{"formula": "nickel monoaluminide", "sg": "Pm-3m", "case": "large monolayer island on the Al-ended (100) surface, reconstruction neglected, 2D equilibrium crystal shape at 0 K from ledges along [010] and [011]", "xc": "LDA on rescaled PBEsol geometries", "remark": "the same calculation in r2SCAN+rVV10 missed its lab check; not converged with the slab's thickness or the k-mesh; sensitive to numerical error, as the lowest step costs so little", "island aspect ratio (maximum width/minimum width)": 1.41, "fraction of the island perimeter made up of steps along [010] [%]": 100, "fraction of the island perimeter made up of steps along [011] [%]": 0.0}
{"formula": "metallic rhodium", "sg": "Fm-3m", "case": "large single-layer 2D island on the (111) terrace, 0 K equilibrium island shape from the energies of the close-packed square-microfaceted A step, the close-packed triangular-microfaceted B step and the open step parallel to [11-2], unreconstructed", "xc": "RPBE on rescaled PBEsol geometries", "remark": "the same calculation in r2SCAN+rVV10 missed its lab check", "island aspect ratio (maximum width/minimum width)": 1.15, "fraction of the island perimeter made up of A steps [%]": 42, "island perimeter fraction L_B/L_total of B steps [%]": 58, "total length of open steps running along [11-2], normalised to the island perimeter [%]": 0.0}